We ran HSE06 ΔSCF on r²SCAN+rVV10 geometries on a Si atom (in C3H9Si; bonded to 3 C, and to O of the surface) of the adsorbed product of the step O-H* + SiMe3(NMe2) → O-SiMe3* + HNMe2 on dimerized Ge(100) (2×1) fully covered by OH/H pairs, one per dimer, with the OH groups in line along one side of the row (coverage = 0.78/nm2) (remark: not checked against measurements; the product may have lower forms) and found that its Si 2p3/2 binding energy shift with respect to Si bound to one N and 3 C in gaseous (dimethylamino)trimethylsilane is -0.71 eV.
When the (334)[1-10] symmetric tilt GB in C11b-structure MoSi2 is calculated with LAK + Landauer transport (remark: the same calculation in r2SCAN missed its lab check on pure metals' clean boundaries; sensitive to the cell, as the crystal has few channels), the ASR (area-specific resistance) is 19.5 fΩ m², the average reflection probability R is 68.7 % and the Landauer conductance per unit cross-sectional area is 0.03517 ×10¹⁵ S/m².
When a Mo_In center in bixbyite In2O3 (In(C2) site, q = +3, without phonon-carrier scattering, n_def = 1e20 cm⁻³) is calculated with r²SCAN + T-matrix and Boltzmann transport (remark: this method missed its lab check on dopants that give free carriers; the defect's scattering is probably a little low), the average inverse relaxation time for phonon-defect scattering at 0.5 THz is 0.077 ns⁻¹, the average inverse relaxation time for phonon-defect scattering at 1 THz is 1.1 ns⁻¹, the average inverse relaxation time for phonon-defect scattering at 1.5 THz is 5.6 ns⁻¹, the average inverse relaxation time for phonon-defect scattering at 2 THz is 20 ns⁻¹, the average inverse relaxation time for phonon-defect scattering at 3 THz is 110 ns⁻¹ and the average inverse relaxation time for phonon-defect scattering at 4 THz is 110 ns⁻¹.
When the electron-induced dipolar dissociation of gaseous BF(OH2) into F⁻ and B(OH2)⁺ is calculated with B2GP-PLYP-D3(BJ)//ωB97X-D3(BJ) (remark: not checked against measurements; the neutral has a lower form), the thermochemical threshold at 0 K is 10.49 eV.
When an O atom (bonded to 2 Si at 1.65 to 1.68 Å with an angle of 121°; 4.9 Å from the defect's centre; 0.7 Å into the amorphous SiO2 from the interface) at an O vacancy (charge 0; 0.6 Å into the amorphous SiO2 from the interface) in a stack of SiO2 on (11-20) 4H-SiC is calculated with r²SCAN ΔSCF on HSE06 geometries (remark: atoms' shifts narrowly missed their lab check; one small model of the interface), the O 1s CLS vs. mean BE inside defect-free a-SiO2 is -0.49 eV.
We ran rev-vdW-DF2 on RuO* dissociation to Ru* and O* on the Ru(10-15) surface (remark: this method puts whole depositions too far uphill) and found that its ΔE of reaction with adsorbates at infinite separation is -0.02 eV.
When the gas-phase dissociative ionization e⁻ + GaCl(NEtMe) → GaCl + NEtMe⁺ (rearranged) + 2 e⁻ is calculated with r²SCAN-D4//ωB97X-D3(BJ) (remark: not checked against measurements), the thermochemical threshold at 0 K is 6.21 eV.
We ran scalar-relativistic MP2 on an isolated pair of neutral Mn atoms (lowest electronic state found, relative to the separate atoms) (remark: not checked against measurements) and found that its energy relative to the separated atoms at R = 0.25 Å is 6957.5 eV, its energy relative to the separated atoms at R = 0.3 Å is 4451.7 eV, its energy relative to the separated atoms at R = 0.35 Å is 3004.0 eV, its energy relative to the separated atoms at R = 0.4 Å is 2124.3 eV, its energy relative to the separated atoms at R = 0.45 Å is 1538.4 eV and its energy relative to the separated atoms at R = 0.5 Å is 1074.8 eV.
When CH3CHCH* → CH2CHCH* + H* on Ni/Si-terminated NiSi(111) is calculated with harmonic transition-state theory on rev-vdW-DF2 (remark: this method missed its lab check on barriers), the log₁₀ of the forward rate constant k_f (s⁻¹) at 200 °C is -1.7, the log₁₀ of the forward rate constant k_f (s⁻¹) at 300 °C is 0.8, the log₁₀ of the forward rate constant k_f (s⁻¹) at 400 °C is 2.6 and the log10 of the reverse rate coefficient in s⁻¹ per surface site at 300 °C, for unit coverages of the reacting species is 1.2.
When HCN* → CH* + N* on Rh(111) precovered with 2.0 CN/nm² (surface cell area 1.01 nm²) is calculated with rev-vdW-DF2 (remark: this method missed its lab check on clean surfaces' barriers), the activation barrier relative to the adsorbed reactant is 0.85 eV, the reverse reaction barrier with respect to separately adsorbed products is 1.54 eV and the transition-state energy relative to that on the clean surface, both referenced to the gas phase is 0.06 eV.
We ran DD-RSH-CAM on C on Zr's site in HfZrO4 (Cmmm) and found that its nearest-neighbour C–O distance, charge state -2 is 1.17 Å and its distance of the C atom from the lattice site, charge -2 is 0.72 Å.
We ran rev-vdW-DF2 on Ti(CH3CH(CH3)O)N adsorbed on N/Ti-terminated TiN(100) and found that its shortest Ti–N bond length between adsorbate and surface is 1.91 Å, its shortest bond from adsorbate Ti to surface Ti is 2.75 Å, its shortest O–Ti bond length between adsorbate and surface is 2.20 Å, its shortest N–Ti bond length between adsorbate and surface is 1.82 Å, its adsorbate C–C bond length is 1.52 Å and its internal Ti-O bond length of the adsorbate is 1.98 Å.
We ran PBE0-D3(BJ) on gaseous GeH2Cl2 and found that its total dipole moment is 2.02 D, its highest occupied molecular orbital (HOMO) energy is -9.02 eV, its theoretical H-L gap is 7.95 eV, its zero-point correction is 49.0 kJ/mol, its molar entropy under standard conditions of pressure, 298 K is 301 J/(mol K) and its harmonic frequency of the mode with the highest IR intensity is 776 cm^-1.
When an H atom (neighbours Ga at 1.72 Å (which has 5 O), Ga at 1.75 Å (4 O); nearest O at 2.35 and 2.43 Å) at interstitial H (charge -1; as H on metal; nearest metals Ga at 1.7 Å, Ga at 1.8 Å, Ga at 2.6 Å, Ga at 3.2 Å and Ga at 3.4 Å) in amorphous-phase Ga2O3 is calculated with LAK on r²SCAN geometries (remark: such values missed their lab check, which had only other elements; a learned potential made the glass; usually not the lowest form at this charge), the ²H quadrupole coupling constant C_Q is -0.045 MHz and the quadrupole asymmetry parameter η is 0.89.
We ran PBEsol (partly with r²SCAN force constants) + T-matrix and Boltzmann transport on a Si_Hf center in monoclinic HfO2 (P21/c, No. 14) (charge state -2, free-carrier scattering neglected, defect concentration 1×10²⁰ cm⁻³, lattice parameters a < b < c) (remark: the same calculation in r2SCAN missed its lab check on dopants that give free carriers; the defect's scattering is probably a little low; the host's anharmonic force constants fit less well than usual) and found that its a-axis phonon thermal conductivity at room temperature is 10.8 W/(m·K), its lattice thermal conductivity along the b axis at room temperature is 12.3 W/(m·K) and its κ_ph (⊥ ab, T = 300 K) is 9.33 W/(m·K).
We ran r²SCAN+rVV10 on the reaction Zr* + 4 F* + 2 CH4(g) → Zr vacancy + ZrF2(CH3)2(g) + 2 HF(g) at a top Zr atom (originally bonded to 6 F) on beta-ZrF4 (-111) (1.80 nm² surface cell) (remark: this method missed its lab check on which materials etch) and found that its overall reaction energy per removed atom is 7.62 eV.